With DFT-r2SCAN, we obtain for Cs2U2O16Se3 (P-421m) a r2SCAN band gap without spin-orbit coupling of 2.74 eV.

With DFT-r2SCAN, we obtain for In2La2BaS7 (Pbam) a r2SCAN band gap without spin-orbit coupling of 1.77 eV.

With DFT-r2SCAN, we obtain for ThCs2BrCl5 (I4mm) a r2SCAN band gap without spin-orbit coupling of 4.94 eV.

With DFT-r2SCAN, we obtain for Cs2Sb3O(PO4)3 (P-1) a r2SCAN band gap without spin-orbit coupling of 4.31 eV.

Calculations on MgPb2Ba3O6 (P-3m1) with DFT-r2SCAN yield a r2SCAN band gap without spin-orbit coupling of 2.40 eV.

With DFT-r2SCAN, we obtain for NaCs5Cl6 (C2/m) a r2SCAN band gap without spin-orbit coupling of 5.38 eV.

Calculations on GaInCa2F8 (P2/m) with DFT-r2SCAN yield a r2SCAN band gap without spin-orbit coupling of 2.69 eV.

With DFT-r2SCAN, we obtain for BiY2Li3Se6 (C2/m) a r2SCAN band gap without spin-orbit coupling of 2.55 eV.

With DFT-r2SCAN, we obtain for AgCeFrS3 (Cmcm) a r2SCAN band gap without spin-orbit coupling of 0.98 eV.

Calculations on IrSe2 (P-1) with DFT-r2SCAN yield a r2SCAN band gap without spin-orbit coupling of 0.42 eV. Experiment gives IrSe2 (Pnma) an optical gap of 1.0 eV (300 K, direct, approximate).

Calculations on C11H23Cl2NSi2Ti (P-1) with DFT-r2SCAN yield a r2SCAN band gap without spin-orbit coupling of 2.41 eV.

Calculations on SbH3C2O4F6 (Cc) with DFT-r2SCAN yield a r2SCAN band gap without spin-orbit coupling of 3.84 eV.